Formula & Space group & Functional & Result \\
\hline
Fe2Rh5Cu & I4/mmm & r²SCAN & calculated bandgap energy 0.00 eV \\
La2Pd4AuSb3 & P-4m2 & r²SCAN & lanthanum 5d occupation number per atom 2.1; lanthanum 5d band centre (filled states only, Fermi level at zero) -2.43 eV; lanthanum 4f occupation number per atom 0.2; lanthanum 4f band centre (filled states only, Fermi level at zero) -1.80 eV; palladium 4d occupation number per atom 9.3; palladium 4d band centre (filled states only, Fermi level at zero) -3.29 eV \\
Ag3InGa3 & P6_3/mmc & r²SCAN & CIELAB lightness L* 93; CIELAB a* 0.00; color parameter b* 2; colour coordinate C* (CIELAB) 2 \\
Co3Ni12Ga & P4/mmm & r²SCAN & electric field gradient (EFG) V_zz at gallium nuclei -0.11 ×10²¹ V/m²; η of the EFG at Ga 0.00; magnitude of the Ga quadrupole coupling constant 0.435 MHz; highest-frequency Ga NQR line 0.217 MHz \\